DFT results

| Compound | Symmetry | Case | Method | Remark | E_f [eV] |
|---|---|---|---|---|---|
| TiMo8 | I4/mmm, no. 139 | neutral interstitial H, supercell of 27 atoms, under titanium-rich conditions | GAM | doubtful: it includes the strain energy of another functional's geometry | 0.43 |